{"compound": "orthorhombic SnZn₄Te₅", "space_group": "Imm2", "method": "DFT-r2SCAN", "remark": "without LO-TO splitting", "highest-frequency Γ mode without LO–TO splitting [cm⁻¹]": 187}
{"compound": "HgPb3Se3Te", "space_group": "R3m", "method": "DFT (LDA)", "remark": "without LO-TO splitting", "highest-frequency Γ mode without LO–TO splitting [cm⁻¹]": 181}
{"compound": "tetragonal MoPdNi₂Ge₂", "space_group": "P4mm", "method": "DFT-HSE06", "remark": "without LO-TO splitting", "highest-frequency Γ mode without LO–TO splitting [cm⁻¹]": 292}
{"compound": "monoclinic SrBi₂O₄", "space_group": "C2/m", "system": "uniaxial ε_[001] = +2%, ε_⊥ = 0", "method": "r2SCAN+D3(BJ)", "remark": "without LO-TO splitting", "highest-frequency Γ mode without LO–TO splitting [cm⁻¹]": 679}